First-principles data

[rev-vdW-DF2] CH₃CHCHC(ads) on Al₃Ti(110) with Al termination: net Bader charge on the adsorbate = -2.21 e, work function change on adsorption (one adsorbate per 1.4 nm²) = -0.18 eV, highest harmonic wavenumber of the adsorbate = 2999 cm-1
[HSE06] BN (F-43m), C on N's site, charge 0, spin 1/2, about C3v symmetry, nucleus: N with 4 B at 1.53 to 1.58 Å, 2.62 Å from the atom with the most spin, mean of 3 alike: net p spin on the atom (in its PAW sphere) = 0.031 electrons
[HSE06 + Boltzmann transport with a constant mean free path] Ca₅Au₂ (C2/c), r2SCAN-relaxed structure, b < c < a (remark: the same calculation in r2SCAN missed its lab check; the mean Hall coefficient's sign depends on the scattering that is assumed): ordinary weak-field Hall coefficient at 295 K (negative if electron-like) (averaged over directions) = -1.57 ×10⁻¹⁰ m³/C
[r2SCAN + spin-orbit coupling] L10 PdZn, relaxed using the r2SCAN functional: ballistic conductance per area (across the (001) plane) = 0.920 ×10¹⁵ S/m², ballistic conductance per area (across the (100) plane) = 0.623 ×10¹⁵ S/m², ballistic conductance per area (across the (110) plane) = 0.534 ×10¹⁵ S/m², ballistic conductance per area (across the (101) plane) = 0.699 ×10¹⁵ S/m², ballistic conductance per area (across the (111) plane) = 0.661 ×10¹⁵ S/m²
[r2SCAN + T-matrix and Boltzmann transport] ZB indium(III) phosphide, H_P, neutral, off-site H, vacancy–interstitial-like, defect concentration 1×10²⁰ cm⁻³ (remark: this method missed its lab check): mean phonon-defect scattering rate from the mass change alone (0.5 THz) = 0.0034 ns⁻¹, mean phonon-defect scattering rate from the mass change alone (1 THz) = 0.064 ns⁻¹, mean phonon-defect scattering rate from the mass change alone (1.5 THz) = 0.49 ns⁻¹, mean phonon-defect scattering rate from the mass change alone (2 THz) = 2.6 ns⁻¹, mean phonon-defect scattering rate from the mass change alone (3 THz) = 2.6 ns⁻¹
[LAK on r2SCAN geometries] InGaZnO₄ quenched into the amorphous state at 3 K ps⁻¹, O atom (bonded to 2 Ga and 2 Zn; 3.14 Å from the defect) at an O vacancy holding two H (charge +2; as one H on metal and a hydroxyl; the missing O was bonded to 2 In, 1 Ga and 1 Zn; nearest metals Ga at 1.9 Å, Zn at 2.1 Å, In at 2.3 Å, In at 2.5 Å and Zn at 3.3 Å) (remark: such values missed their lab check; a learned potential made the glass): quadrupole coupling C_Q of ¹⁷O = 2.36 MHz
[rev-vdW-DF2] IrF₅* → IrF₄* + F* on Ir(111) (remark: further bonds break past the saddle): Ir-F distance in the transition state (breaking bond) = 2.54 Å, magnitude of the transition state's imaginary frequency (rigid slab) = 149 cm-1, net Bader charge on the adsorbate in the transition state = -1.28 e, zero-point correction to the forward barrier = -0.03 eV
[r2SCAN] missing O atom with S added, near the boundary of amorphous Al₂O₃ on amorphous InGaZnO₄, 0.2 Å from interface 1 on the amorphous InGaZnO₄ side (remark: one site in one model; the glass itself may hold the carrier; the same calculation in HSE06 missed its lab check): transition level above valence band of amorphous InGaZnO4 (+2/0) = 1.29 eV
[r2SCAN+rVV10] a free-standing (011) film of 8 cation layers cut from polar orthorhombic (Pca21) ZrO2, polar axis c, with 1 × (Cl⁻ added on the positive face and H⁺ added on the negative face) per 38 Å² cell (remark: the same calculation in HSE06 missed its lab check; sensitive to the arrangement of H; the k-mesh can miss a band edge): ionisation energy (from the bulk band edge, polarization's positive face) = 8.74 eV, ionisation energy (from the bulk band edge, polarization's negative face) = 6.12 eV
[r2SCAN+rVV10] HF-modified AlN(0001) (8.0 HF adsorbed per nm², top Al initially 75% NH₂-capped and 25% NH₃-capped), cell area 1.00 nm² (remark: the polar slab has an unscreened field): shift of the vacuum level from the unmodified surface (against the potential deep in the slab) = 0.83 eV
[ωB97M-V//ωB97X-D3(BJ)] gas-phase ion-pair formation e⁻ + NiF(dmap) → Ni(dmap)⁺ + F⁻ + e⁻, dmap: 1-dimethylamino-2-propoxo (remark: not checked against measurements): thermochemical threshold energy at 0 K = 8.37 eV
[PBEsol] Sn_4/NH-TiN(111) (full NH layer on the next N sites), unreacted with the surface (remark: the same calculation in r2SCAN+rVV10 missed its lab check; a lower flat form between the capping groups may have been missed; an idealized termination): energy of the heaped or upright form less the flat-lying form = -0.13 eV
[LAK on r2SCAN geometries] amorphous oxide with a metal composition of In:Ga:Zn = 1:1:2, O atom (bonded to 2 Ga and 1 Zn; 2.66 Å from the defect) at an O vacancy (charge +2; the missing O was bonded to 2 In and 1 Ga; nearest metals In at 2.2 Å, Ga at 2.5 Å, In at 2.5 Å, Zn at 3.4 Å and In at 3.9 Å) (remark: such values missed their lab check; a learned potential made the glass; includes a lasting rearrangement of the glass): quadrupole coupling C_Q of ¹⁷O = 4.50 MHz
[r2SCAN] Cl substituting for Mo at the coincidence interface of tetragonal MoSi2(110) with Ti(0001), substituting on the most open Mo site, one solute atom per 0.71 nm², matched at 4:9 surface cells, rotated by 0.1°, Ti strained by 2.8% and 2.5% (remark: not checked against measurements; an idealized interface, with no sites tried inside the Ti): segregation energy from a substitutional site in bulk MoSi2 (negative if bound) = -4.59 eV
[B2GP-PLYP-D3(BJ)//ωB97X-D3(BJ)] the gas-phase dissociative ionization e⁻ + InH2(OEt) → InH2 + OEt⁺ (rearranged) + 2 e⁻ (remark: not checked against measurements): thermochemical threshold energy at 0 K = 9.67 eV
[r2SCAN] wurtzite-structure GaN containing 25 at.% zinc and 25 at.% titanium relative to total cations, relaxed lattice parameters and positions (zero stress), one Ga₂₄Zn₁₂Ti₁₂N₄₈ SQS, no configurational averaging (remark: not checked against measurements): static permittivity perpendicular to c (at fixed strain) = 12.13, static permittivity along c (at fixed strain) = 13.91
[r2SCAN with HSE06 band edges] yttrium aluminum garnet (Y₃Al₅O₁₂), As_Al, site 16a, first coordination shell 6 × O, average site–O distance 1.92 Å (remark: such peaks were too low in GaN): emission peak if radiative (hole capture at charge 0) = 1.87 eV
[rev-vdW-DF2] SiH3 adsorbed on Si-terminated tetragonal MoSi2(112) precovered with 16.9 Si per nm², 1.24 nm² cell (remark: this method missed its lab check on clean surfaces; the surface itself rearranges; the layer rearranges into a lower form than its reference; the layer has a lower arrangement that the search missed): formation energy (against SiH4(g) and H2(g)) = -0.90 eV, change in adsorption energy from the clean surface (positive if weaker) = -0.11 eV
[B3LYP-D4/C-PCM] the aqueous oxidation of the Si-Si bond of SiH3-SiH3 (a cluster model of silicon) by H2O2 with HCl, 3 further explicit waters, etchant at 1 mol/L, its parts already together, one-step oxidation (remark: this method missed its lab check): Gibbs energy rise at 25 °C (between the two points that set ωB97M-V's barrier) = 122.7 kJ/mol
[PBE0-D3(BJ)/SMD//B3LYP-D4 with 12 explicit outer waters] aqueous equilibrium [Sn(H2O)5]²⁺ + C2H4O7P2⁴⁻ ⇌ [Sn(C2H4O7P2)(H2O)2]²⁻ + 3 H2O, ligand, in any protonation state: 1-hydroxyethane-1,1-diphosphonate (remark: the same calculation in ωB97M-V/SMD missed its lab check; the method's mean absolute error on like measurements is 2.2 log units): log10 of the binding constant at 25 °C = 21.0
[ωB97M-V//ωB97X-D3(BJ)] the gas-phase dissociation PtI⁺ → Pt⁺ + I (remark: not checked against measurements; includes a large, rough spin-orbit shift; the ion may have a lower form): dissociation energy at 0 K = 2.37 eV
[RPBE on rescaled r2SCAN geometries] ruthenium metal (P6₃/mmc), suspended 0.94 nm diameter [21̄1̄0]-oriented nanowire, longitudinal transport at 300 K, 14 atoms per period (remark: not checked against measurements; functionals differ widely on its moments; its moments gain little, and may vanish with more k-points): ballistic conductance (Fermi level shifted by -0.2 eV) = 14.5 G₀, ballistic conductance (Fermi level shifted by -0.1 eV) = 14.4 G₀, ballistic conductance (Fermi level shifted by +0.1 eV) = 14.7 G₀, ballistic conductance (Fermi level shifted by +0.2 eV) = 14.6 G₀
[HSE06] greenockite (cadmium sulphide), Fe_Cd: distance from the Fe atom to its nearest neighbour, S (charge +1) = 2.32 Å, displacement of the Fe atom from the lattice site (charge +1) = 0.02 Å, distance from the Fe atom to its nearest neighbour, S (charge 0) = 2.39 Å, displacement of the Fe atom from the lattice site (charge 0) = 0.01 Å
[r2SCAN+rVV10] CHF₃ adsorbed on the hydroxylated (0001) surface of α-Al₂O₃, with 15.3 bridging OH groups per nm², intact molecule, surface coverage 0.73 nm^-2: shortest nonbonded distance from adsorbate H to surface O = 2.23 Å, largest change in C-F bond length on adsorption = 0.015 Å, largest change in C-H bond length on adsorption = -0.003 Å
[r2SCAN+rVV10] WF6 adsorbed on Si0.5Ge0.5(100), with OH on each dimer's Si and H on its Ge, on alternate sides of the row, coverage 0.82 per nm², intact (remark: not checked against measurements; one random arrangement of the alloy): adsorption energy (negative if bound) = -0.65 eV
[r2SCAN] amorphous In-Zn oxide (In:Zn = 5:1), In atom (bonded to 5 O; 3.98 Å from the defect) at interstitial H (charge -1; as H on metal; nearest metals In at 1.9 Å, In at 1.9 Å, Zn at 2.8 Å, Zn at 2.9 Å and In at 3.1 Å) (remark: such values missed their lab check, which had only other elements; a learned potential made the glass; usually not the lowest form at this charge; includes a lasting rearrangement of the glass): quadrupole coupling C_Q of ¹¹⁵In = 188 MHz, field-gradient asymmetry η = 0.33
[rev-vdW-DF2 with HSE06 band edges] tetragonal PTO (P4mm), Si_Ti, Δμi = 0 for all elements, relative to the elemental phases (remark: not checked against measurements): formation energy with Fermi level in mid gap = 2.12 eV, most stable charge with Fermi level in mid gap = 0.00 e
[r2SCAN ΔSCF on r2SCAN+rVV10 geometries] α-cristobalite SiO2(101) with 4.9 single silanols per nm², surface O atom (bonded to Si, and to Al of the adsorbate; 0.3 Å below the adsorbate-free surface's top heavy atom) beside the adsorbed product of the step O-SiMe3* + [AlMe2(OiPr)]2 → O-Al2Me3(OiPr)2* + SiMe4 (earlier: SiMe3(NMe2) binds at O-H and loses NMe2 as HNMe2), coverage 0.61 per nm² (remark: its lab check passed, but had no case like this; the product may have lower forms): core-level O 1s binding energy (from the vacuum level of the adsorbate-free surface, calibrated to one measured line) = 536.79 eV, core-level O 1s binding-energy shift (relative to the substrate's own line) = -1.18 eV, initial-state part of the O 1s shift (relative to the substrate's own line) = -0.97 eV, final-state (screening) part of the O 1s shift (relative to the substrate's own line) = -0.21 eV
[r2SCAN+rVV10 on r2SCAN geometries] Ru_i in amorphous La₂O₃, charge state 0, averaged over the lowest-energy site in each cell (remark: not checked against measurements; a learned potential made the glass; the glass settled further in some cells): solution energy (against bulk Ru) = 2.04 eV, solution energy (against a free Ru atom) = -4.63 eV
[CCSD(T)//ωB97X-D3(BJ)] the gas-phase ion-pair formation e⁻ + WOBr2 → WBr2⁺ + O⁻ + e⁻ (remark: not checked against measurements; some of this molecule's thresholds have a large triples correction; a ground state's spin is unsure): thermochemical threshold energy at 0 K = 14.15 eV
[RPBE//rev-vdW-DF2] reaction Mo(CH2CHCH2)Cp(CO)2* → Mo(CH2CHCH2)Cp(CO)* + CO* on Mo(110) precovered with 1.7 CH2CHCH2 per nm², A = 1.75 nm²: energy of the transition state relative to the gas-phase reactant = -1.54 eV, energy of the transition state less that on the clean surface, both relative to the gas = 0.39 eV
[PBEsol] copper dialuminide (I4/mcm), randomly distributed H interstitials, defect-to-lattice-site ratio 11.9:100: shortest distance from H to the nearest H = 2.16 Å, shortest distance from H to the nearest Cu = 3.09 Å, shortest distance from H to the nearest Al = 1.66 Å, shortest distance from Cu to the nearest Cu = 2.44 Å, shortest distance from Cu to the nearest Al = 2.46 Å, shortest distance from Al to the nearest Al = 2.67 Å